Computed values

r²SCAN+rVV10 gives a free-standing (001) slab of polar orthorhombic (Pca21) Hf₀.₅Zr₀.₅O₂ with 6 cation layers (NH₃ coverage of 1 per 26 Å² on each side, polar axis along [001], Hf and Zr on alternating planes, faces identified by the as-cut polarization) (remark: not checked against measurements; the film left that phase as it relaxed, and what it became depends on the search) a mean bond length ⟨d⟩ between NH₃ and its 1 cation neighbour on the face with negative bound charge of 2.35 angstrom, a mean Bader charge on NH₃ bonded to 1 cation at the negative polar face of 0.07 e, a mean bond length of oxygen with 2 cation neighbours on the negatively polarised face of 1.98 angstrom, an average Bader charge of 2-fold cation-coordinated oxygen at the negatively polarized surface of -1.25 e, a mean bond length of oxygen with 4 cation neighbours on the negatively polarised face of 2.21 angstrom and an average Bader charge of 4-fold cation-coordinated oxygen at the negatively polarized surface of -1.37 e.
r²SCAN+rVV10 predicts that an unsupported 6-cation-layer HfO₂ (100) slab cleaved from the monoclinic P21/c phase (NH₃ adsorbed on both faces, 1 per 27 Å² on each) (remark: not checked against measurements) has a mean cation–NH₃ bond distance for 1-fold coordinated NH₃ at the surface of 2.31 angstrom, a net Bader charge averaged over surface NH₃ units each bonded to 1 metal ion of 0.08 e, a ⟨d_M–O⟩ for surface μ_2-O of 1.99 angstrom, an avg. Bader charge of surface O (CN = 2) of -1.25 e, a ⟨d_M–O⟩ for surface μ_4-O of 2.22 angstrom and an avg. Bader charge of surface O (CN = 4) of -1.37 e.
r²SCAN+rVV10 predicts that an unsupported 6-cation-layer ZrO₂ (100) slab cleaved from the monoclinic P21/c phase (NH₃ adsorbed on both faces, 1 per 28 Å² on each) (remark: not checked against measurements) has a mean cation–NH₃ bond distance for 1-fold coordinated NH₃ at the surface of 2.36 angstrom, a net Bader charge averaged over surface NH₃ units each bonded to 1 metal ion of 0.07 e, a ⟨d_M–O⟩ for surface μ_2-O of 2.00 angstrom, an avg. Bader charge of surface O (CN = 2) of -1.25 e, a ⟨d_M–O⟩ for surface μ_4-O of 2.24 angstrom and an avg. Bader charge of surface O (CN = 4) of -1.38 e.
r²SCAN+rVV10 gives an unsupported (101) thin film of I41/amd anatase TiO₂ with a thickness of 4 metal-atom layers (cell: 2×1, cell area: 39 Å², NH₃ uptake: 1 per face per cell) (remark: not checked against measurements; sensitive to the arrangement of H) an average bond length of 1-fold cation-coordinated NH₃ at the termination with the lower vacuum level of 2.28 angstrom, a mean net charge per NH₃ from Bader analysis (bound to 1 cation, lower-vacuum-level face) of 0.09 e, a ⟨M–O⟩ bond length of 2-coordinated O at the lower-vacuum-level termination of 1.85 angstrom, an avg. O Bader charge (bound to 2 cations, lower-E_vac face) of -1.09 e, a ⟨M–O⟩ bond length of 3-coordinated O at the lower-vacuum-level termination of 1.97 angstrom and an avg. O Bader charge (bound to 3 cations, lower-E_vac face) of -1.20 e.